We ran r²SCAN shifted to the HSE06 gap on Al2SnO4 [Ama2] and found that its direct absorption onset at α = 1 μm⁻¹ is 4.73 eV, its calculated offset of the absorption onset above the band gap is 0.05 eV, its direct absorption onset at α = 10 μm⁻¹ is 4.90 eV, its absorption coefficient at 589 nm from direct transitions is 0.00 per μm and its theoretical maximum power conversion efficiency of a 0.5 μm thick solar cell from direct absorption is 0.0 %.
We ran r²SCAN shifted to the HSE06 gap on Rb2KAl3F12 [R-3m] and found that its direct absorption onset at α = 1 μm⁻¹ is 9.32 eV, its calculated offset of the absorption onset above the band gap is 0.09 eV, its direct absorption onset at α = 10 μm⁻¹ is 10.58 eV, its absorption coefficient at 589 nm from direct transitions is 0.00 per μm and its theoretical maximum power conversion efficiency of a 0.5 μm thick solar cell from direct absorption is 0.0 %.
When Na2BaSiS4 [I-42m] is calculated with r²SCAN+rVV10 shifted to the HSE06 gap, the direct absorption onset at α = 1 μm⁻¹ is 4.81 eV, the calculated offset of the absorption onset above the band gap is 0.83 eV, the direct absorption onset at α = 10 μm⁻¹ is 4.95 eV, the absorption coefficient at 589 nm from direct transitions is 0.00 per μm and the theoretical maximum power conversion efficiency of a 0.5 μm thick solar cell from direct absorption is 0.0 %.
When HfSnF6 [P2/c] is calculated with r²SCAN+rVV10 shifted to the HSE06 gap, the direct absorption onset at α = 1 μm⁻¹ is 5.19 eV, the calculated offset of the absorption onset above the band gap is 0.00 eV, the direct absorption onset at α = 10 μm⁻¹ is 5.42 eV, the absorption coefficient at 589 nm from direct transitions is 0.00 per μm and the theoretical maximum power conversion efficiency of a 0.5 μm thick solar cell from direct absorption is 0.0 %.
When C14H17F2NO4 [P-1] is calculated with r²SCAN+rVV10 shifted to the HSE06 gap, the direct absorption onset at α = 1 μm⁻¹ is 5.27 eV, the calculated offset of the absorption onset above the band gap is 0.02 eV, the direct absorption onset at α = 10 μm⁻¹ is 5.75 eV, the absorption coefficient at 589 nm from direct transitions is 0.00 per μm and the theoretical maximum power conversion efficiency of a 0.5 μm thick solar cell from direct absorption is 0.0 %.
We ran r²SCAN shifted to the HSE06 gap on FrInO2 [I-42d] and found that its direct absorption onset at α = 1 μm⁻¹ is 3.15 eV, its calculated offset of the absorption onset above the band gap is 0.05 eV, its direct absorption onset at α = 10 μm⁻¹ is 3.86 eV, its absorption coefficient at 589 nm from direct transitions is 0.00 per μm and its theoretical maximum power conversion efficiency of a 0.5 μm thick solar cell from direct absorption is 3.1 %.
When K2PtTe3O12 [R-3m] is calculated with r²SCAN shifted to the HSE06 gap, the direct absorption onset at α = 1 μm⁻¹ is 3.41 eV, the calculated offset of the absorption onset above the band gap is 0.59 eV, the direct absorption onset at α = 10 μm⁻¹ is 4.17 eV, the absorption coefficient at 589 nm from direct transitions is 0.00 per μm and the theoretical maximum power conversion efficiency of a 0.5 μm thick solar cell from direct absorption is 2.0 %.
We ran r²SCAN shifted to the HSE06 gap on BaNdZn3GaO7 [P63mc] (remark: 4f levels left out) and found that its direct absorption onset at α = 1 μm⁻¹ is 3.94 eV, its calculated offset of the absorption onset above the band gap is 0.02 eV, its direct absorption onset at α = 10 μm⁻¹ is 4.92 eV, its absorption coefficient at 589 nm from direct transitions is 0.00 per μm and its theoretical maximum power conversion efficiency of a 0.5 μm thick solar cell from direct absorption is 0.0 %.
We ran r²SCAN shifted to the HSE06 gap on RbIrPbH6 [P3m1] and found that its direct absorption onset at α = 1 μm⁻¹ is 3.14 eV, its calculated offset of the absorption onset above the band gap is 0.30 eV, its direct absorption onset at α = 10 μm⁻¹ is 3.30 eV, its absorption coefficient at 589 nm from direct transitions is 0.00 per μm and its theoretical maximum power conversion efficiency of a 0.5 μm thick solar cell from direct absorption is 2.8 %.
When CsYSnCl6 [P312] is calculated with r²SCAN+rVV10 shifted to the HSE06 gap, the direct absorption onset at α = 1 μm⁻¹ is 4.82 eV, the calculated offset of the absorption onset above the band gap is 0.00 eV, the direct absorption onset at α = 10 μm⁻¹ is 4.87 eV, the absorption coefficient at 589 nm from direct transitions is 0.00 per μm and the theoretical maximum power conversion efficiency of a 0.5 μm thick solar cell from direct absorption is 0.0 %.
When Cs2Hg2PdCl8 [C2/m] is calculated with r²SCAN+rVV10 shifted to the HSE06 gap, the direct absorption onset at α = 1 μm⁻¹ is 4.21 eV, the calculated offset of the absorption onset above the band gap is 0.81 eV, the direct absorption onset at α = 10 μm⁻¹ is 4.55 eV, the absorption coefficient at 589 nm from direct transitions is 0.00 per μm and the theoretical maximum power conversion efficiency of a 0.5 μm thick solar cell from direct absorption is 0.6 %.
When KLaO2 [R-3m] is calculated with r²SCAN shifted to the HSE06 gap, the direct absorption onset at α = 1 μm⁻¹ is 5.25 eV, the calculated offset of the absorption onset above the band gap is 0.02 eV, the direct absorption onset at α = 10 μm⁻¹ is 5.64 eV, the absorption coefficient at 589 nm from direct transitions is 0.00 per μm and the theoretical maximum power conversion efficiency of a 0.5 μm thick solar cell from direct absorption is 0.0 %.